| formula | case | functional | remark | isotropic ¹H hyperfine coupling a [MHz] | axial ¹H hyperfine coupling b (A∥ = a + 2b) [MHz] | net spin on the atom (in its Voronoi cell) [electrons] |
|---|---|---|---|---|---|---|
| C-type Y$_2$O$_3$ | Ca-H pair (Ca$_{Y}$–H$_{i}$), charge -1, spin 1/2, on the Y site with 6 O at a mean 2.28 Å, about C1 symmetry, nucleus: H with 1 O at 2.09 Å and 4 Y at 2.32 to 2.58 Å, part of the defect and with the most spin | r²SCAN on HSE06 geometries | this charge is never the stable one | 1037 | -1.66 | 0.550 |
| zircon-type ZrSiO$_4$ | Al-H pair (Al$_{Si}$–H$_{i}$), charge +1, spin 1/2, about C1 symmetry, nucleus: H with 1 O at 0.98 Å and 1 Zr at 2.53 Å, part of the defect, 2.53 Å from the atom with the most spin | DFT-HSE06 | - | 0.46 | 3.78 | 0.000 |